Calculated properties

| crystal | symmetry | system | theory | remark | effective mass of electrons [m₀] | experimental value |
|---|---|---|---|---|---|---|
| zincblende aluminum antimonide | - | -1.2% (111) biaxial strain | GGA-PBEsol | doubtful | 0.36 | unstrained AlSb (F-43m): electron mass = 0.3 m_e (approximate) |
| TaNO | C2/m | - | GGA-PBEsol | - | 1.12 | - |
| orthorhombic Sr2YInSe5 | #36 | in the unit cell of Ba2YInSe5 | GGA-PBEsol | - | 0.19 | - |
| tetragonal TlRbPb2I6 | #123 | - | r²SCAN | - | 0.18 | - |
| CdZn3O4 | Cm | - | GGA-PBE | - | 0.08 | - |
| monoclinic YAl3N4 | #6 | - | GGA-PBE | - | 0.28 | - |
| orthorhombic YScInN3 | #65 | - | GGA-PBE | - | 0.10 | - |
| rhombohedral PbCaF4 | #166 | - | PW91 | - | 0.59 | - |
| trigonal CdHgZn2S4 | #156 | - | PBE+D3 | - | 0.11 | - |
| ζ-niobium(V) oxide | - | uniaxial [010] strain of +2% | GGA-PBE | - | 1.23 | Nb2O5 (α): electron mass = 4 m_e (oxygen-deficient, n-type, Seebeck effect) |
| Mn2STe | Pm | - | GGA-PBEsol | doubtful: the gap is so narrow that the bands may be inverted | 5.04 | - |
| HfZr2TiO8 | I-42m | - | r²SCAN | - | 2.95 | - |
| orthorhombic GeSi3O8 | #47 | - | SCAN | - | 0.43 | - |
| tetragonal HfGeO4 (hafnium germanate) | #115 | - | r²SCAN | - | 0.29 | - |
| vacancy-ordered double perovskite Rb2PtBr6 | Fm-3m | - | GLLB-SC | - | 0.65 | - |
| Zn2SiO4 | I-42d | +0.75% biaxial strain in the (001) plane | GGA-PBE | - | 0.33 | - |
| SrPbTi2O6 | Pmm2 | - | GGA-PBEsol | doubtful | 0.67 | - |
| hexagonal Sc2H3P3O9 | #176 | - | GGA-PBE | - | 1.96 | - |
| monoclinic Hf3Si3N8 | #6 | - | GGA-PBE | - | 0.64 | - |
| monoclinic MgZn6O7 | #8 | +1.5% biaxial (001) strain at constant perpendicular cell length | GGA-PBE | - | 0.16 | - |
| tetragonal Cs2SrV4O12 | #123 | uniaxial [001] strain of -1.5% | r²SCAN | - | 2.36 | - |
| β-germanium(IV) bromide | - | - | rev-vdW-DF2 | - | 0.80 | - |
| Ga4TeSe3 | P3m1 | - | PBE+D3(BJ) | - | 0.09 | - |
| orthorhombic CsYHgSe3 | #63 | +2% (001) biaxial strain | TASK | - | 0.40 | - |
| WMoSe4 | P-6m2 | +1.6% biaxial strain in the (0001) plane, other dimensions held | TASK | - | 0.76 | - |
| rhombohedral Ge5Si9 | #160 | - | GFN1-xTB (tight binding) | doubtful: the gap is so narrow that the bands may be inverted | 0.33 | - |
| monoclinic SnWO5 | #9 | uniaxial [010] strain of -2% | AM05 | doubtful | 1.36 | - |
| tetragonal CuAlSn2P4 | #82 | - | GGA-PBE | doubtful | 0.09 | - |
| orthorhombic SnHfSi2O8 | #65 | - | GGA-PBE | - | 0.36 | - |
| HfTi3O8 | Cmmm | +1.5% biaxial strain in the (100) plane | GLLB-SC | doubtful | 1.42 | - |
| tetragonal BaSrTi2O6 (BST50) | #123 | uniaxial [001] strain of +1.5% | GGA-PBE | - | 0.60 | - |
| rhombohedral BaPbOS | #160 | uniaxial [0001] strain of -1% | RPBE | - | 0.30 | - |